r2SCAN+rVV10 run on Y6PdSb2 in P-62m finished: magnetisation = 0.21 T, spin polarisation at Fermi level = 22 %
r²SCAN run on tetragonal Sn4SbAs5 in #139 finished: band centre from the Fermi level (filled shells, Sb 5p) = -3.84 eV, electrons per atom (filled shells, As 4s) = 1.7, band centre from the Fermi level (filled shells, As 4s) = -10.83 eV, electrons per atom (filled shells, As 4p) = 3.6, band centre from the Fermi level (filled shells, As 4p) = -3.28 eV